When NaCaSb (F-43m) is calculated with PBEsol+D3, the ΔH_f is -0.82 eV atom⁻¹.

When InAlS2Se (Cmc21) is calculated with r2SCAN+D3(BJ), the ΔH_f is -0.99 eV atom⁻¹.

We ran mBEEF on In3AlAs2Sb2 (P-4m2) and found that its ΔH_f is -0.29 eV atom⁻¹.

We ran MS0 on VNi6Si (P4/mmm) (remark: doubtful: it includes the strain energy of another functional's geometry) and found that its ΔH_f is -0.29 eV atom⁻¹.

When Fe3Ni (P2/m) is calculated with r²SCAN (remark: doubtful: it includes the strain energy of another functional's geometry), the ΔH_f is -0.02 eV atom⁻¹.

We ran GGA-PBEsol on Al2NP (Pmn21) and found that its ΔH_f is -0.79 eV atom⁻¹.

We ran GGA-PBEsol on YGa2Sb (P4/mmm) and found that its ΔH_f is -0.55 eV atom⁻¹.

We ran HSE on Fe9Al2Pt (P-3m1) and found that its ΔH_f is -0.18 eV atom⁻¹.

We ran r²SCAN on InGa4As3Bi2 (R3m) and found that its ΔH_f is -0.21 eV atom⁻¹.

When BaTiP2 (P4/nmm) is calculated with SOGGA (remark: doubtful: it includes the strain energy of another functional's geometry), the ΔH_f is -1.04 eV atom⁻¹.

We ran r²SCAN on ZrTi2SnS8 (C2/m) and found that its ΔH_f is -1.27 eV atom⁻¹.

We ran r²SCAN on Rh2Cu3 (R-3m) and found that its ΔH_f is 0.04 eV atom⁻¹.